{"formula": "VBiO3", "sg": "Pnma", "xc": "PBE+U", "length of lattice vector a [Å]": 5.778, "b-axis lattice constant [Å]": 7.890, "c-axis lattice parameter [Å]": 5.492}